Computed values

Calculations on MgScAu$_{2}$Si$_{2}$ (P$\bar{6}$m2) with MACE-MPA-0 (machine-learned potential) yield an isotropic shear modulus μ (Hill approximation) of 37.97 GPa, an E$_{Hill}$ of 100.3 GPa, a C$_{11}$ of 170.7 GPa, a C$_{12}$ of 76.31 GPa, a C$_{13}$ of 67.44 GPa and a C$_{33}$ of 103.9 GPa. With r2SCAN-L, we obtain for NiCu2In (P4/mmm) a V/N of 14 Å³/atom.